LiF$_{2}$ in C2/m was studied in r²SCAN, of the electrons alone, at long wavelengths, where its birefringence equals 0.538 and its refractive index equals 1.510. K2SnSi2O7 in R-3 was studied in r²SCAN, of the electrons alone, at long wavelengths, where its birefringence equals 0.004 and its refractive index equals 1.666. Within r²SCAN, of the electrons alone, at long wavelengths, Na$_{2}$SO$_{4}$ in P$\bar{3}$m1 is found to have a birefringence of 0.008 and a refractive index of 1.503. When Na2SO4 (thenardite, Fddd) is measured, the size of the birefringence is 0.015 (single crystal, at 589 nm) and the refractive index is 1.477 (at 589 nm). Within r²SCAN, of the electrons alone, at long wavelengths, K$_{2}$Se$_{3}$ in Cmc2$_{1}$ is found to have a birefringence of 0.914 and a refractive index of 2.399. Within r²SCAN, of the electrons alone, at long wavelengths, WTe$_{2}$O$_{7}$ in Pmn2$_{1}$ is found to have a birefringence of 0.093 and a refractive index of 2.058. GeIBr in Pnma was studied in r²SCAN, of the electrons alone, at long wavelengths, where its birefringence equals 0.297 and its refractive index equals 2.607. Na$_{4}$HgSb$_{2}$ in R$\bar{3}$m was studied in r²SCAN, of the electrons alone, at long wavelengths, where its birefringence equals 0.779 and its refractive index equals 2.510. Within r²SCAN, of the electrons alone, at long wavelengths, Te2O3F2 in Pmn21 is found to have a birefringence of 0.032 and a refractive index of 1.795. YBi$_{2}$O$_{4}$I in P4/mmm was studied in r²SCAN, of the electrons alone, where its birefringence equals 0.195 and its refractive index equals 2.449. LiH$_{2}$SeI in Pmma was studied in r²SCAN, of the electrons alone, where its birefringence equals 0.265 and its refractive index equals 1.927. Within r²SCAN, of the electrons alone, at long wavelengths, Ga2Sb2Te5 in P3m1 is found to have a birefringence of 1.436 and a refractive index of 4.490. orthorhombic Sb$_{2}$O$_{3}$ in Pccn was studied in HSE06, of the electrons alone, at long wavelengths, where its birefringence equals 0.176 and its refractive index equals 2.063. Measurements on it find a size of the birefringence of 0.17 (valentinite, single crystal) and a refractive index of 2.35 (valentinite, at 589 nm, anisotropic crystal). Bi2GeTeSe3 in R3m was studied in r²SCAN, of the electrons alone, at long wavelengths, where its birefringence equals 1.102 and its refractive index equals 4.659. Zr$_{5}$Ti$_{9}$S$_{28}$ in C2/m was studied in r²SCAN, of the electrons alone, at long wavelengths, where its birefringence equals 1.313 and its refractive index equals 3.470. Ra$_{2}$LaI$_{2}$Br$_{5}$ in P2$_{1}$/m was studied in r²SCAN, of the electrons alone, where its birefringence equals 0.049 and its refractive index equals 1.965. Within HSE06, of the electrons alone, at long wavelengths, LuTiNbO$_{6}$ in Imm2 is found to have a birefringence of 0.030 and a refractive index of 2.498. LiAuSe in Cmcm was studied in r²SCAN, of the electrons alone, at long wavelengths, where its birefringence equals 0.771 and its refractive index equals 2.542. Ba2ZnSi2O7 in C2/c was studied in r²SCAN, of the electrons alone, at long wavelengths, where its birefringence equals 0.024 and its refractive index equals 1.736. Pb$_{3}$(CN$_{2}$)S$_{2}$ in Cmc2$_{1}$ was studied in r²SCAN, of the electrons alone, at long wavelengths, where its birefringence equals 0.355 and its refractive index equals 2.910. Within r²SCAN, of the electrons alone, at long wavelengths, MgGa$_{2}$Te$_{4}$ in I$\bar{4}$ is found to have a birefringence of 0.076 and a refractive index of 2.781. La$_{2}$Cu$_{2}$O$_{2}$SeS in P4mm was studied in HSE06, of the electrons alone, at long wavelengths, where its birefringence equals 0.163 and its refractive index equals 2.489. ScZr$_{2}$O$_{5}$Br in P2$_{1}$/c was studied in r²SCAN, of the electrons alone, at long wavelengths, where its birefringence equals 0.122 and its refractive index equals 2.147. RbGeCl$_{3}$ in R3c was studied in r²SCAN, of the electrons alone, at long wavelengths, where its birefringence equals 0.091 and its refractive index equals 1.823. Within r²SCAN, of the electrons alone, at long wavelengths, Tl$_{2}$ZnGeTe$_{4}$ in I$\bar{4}$2m is found to have a birefringence of 0.149 and a refractive index of 3.551. PtP$_{2}$I$_{2}$ in P2$_{1}$/c was studied in r²SCAN, of the electrons alone, at long wavelengths, where its birefringence equals 0.225 and its refractive index equals 2.758. Cs5CuI4 in P4/m was studied in r²SCAN, of the electrons alone, where its birefringence equals 0.056 and its refractive index equals 1.907. Within r²SCAN, of the electrons alone, at long wavelengths, RbAlF$_{4}$ in P4/mmm is found to have a birefringence of 0.013 and a refractive index of 1.418. Within r²SCAN, of the electrons alone, at long wavelengths, VO$_{2}$F in Pnma is found to have a birefringence of 0.422 and a refractive index of 2.025. LiVO3 in C2/m was studied in r²SCAN, of the electrons alone, at long wavelengths, where its birefringence equals 0.450 and its refractive index equals 2.072. Na$_{3}$PaTe$_{4}$ in I$\bar{4}$3m was studied in r²SCAN, of the electrons alone, at long wavelengths, where its birefringence equals 0.000 and its refractive index equals 3.369. Hg$_{2}$W$_{2}$TeSe$_{3}$ in P3m1 was studied in r²SCAN, of the electrons alone, at long wavelengths, where its birefringence equals 1.193 and its refractive index equals 3.791. Bi$_{2}$InS$_{4}$Cl in C2/m was studied in r²SCAN, of the electrons alone, at long wavelengths, where its birefringence equals 0.264 and its refractive index equals 3.014.